DFT results

With one-shot HSE06 on r2SCAN+rVV10 orbitals and geometries, we obtain for a substrate-free HfO₂ film 8 cation layers thick, cut parallel to the (-101) plane of the monoclinic P21/c crystal (each face losing 3 O per 35 Å² and gaining 2 F for every O lost) (remark: not checked against measurements) a γ_surf (mean of both faces, relative to the crystal and free HF and H2O at 0 K) of -0.90 J/m2, an E_rel w.r.t. bulk monoclinic P21/c, HF(g) and H₂O(g) at 0 K of -242.4 meV per cation, a ΔE_rxn per O exchanged for 2 F (clean-slab reference, HF consumed, H₂O formed, negative if favored) of -1.709 eV and an ionization potential change ΔI compared with the bare slab (bulk valence band top to vacuum level, both faces averaged) of 1.40 eV. With LDA on r2SCAN+rVV10 geometries, we obtain for an unsupported (100) nanosheet comprising 4 cationic layers of orthorhombic Pca21-Hf₀.₅Zr₀.₅O₂ (polar along c, Hf and Zr ordered in alternate layers, after adsorption of 2 H₂O on each face of the 26 Å² cell) (remark: the same calculation in r2SCAN+rVV10 missed its lab check) a γ_surf (mean of both faces, relative to the crystal and free H2O at 0 K) of -0.42 J/m2 and a reaction energy per H₂O taken up by the bare film (negative if exothermic) of -1.763 eV. With LDA on r2SCAN+rVV10 geometries, we obtain for a free-standing (111) film of 3 cation layers cut from monoclinic (P21/c) ZrO2 (in-plane lattice relaxed, with areas as cut, bare) (remark: not checked against measurements) a γ_surf (mean of both faces) of 1.35 J/m2, an energy above the bulk monoclinic (P21/c) polymorph of 694.0 meV per cation and an absolute value of the vacuum-level discontinuity across the film of 0.00 eV.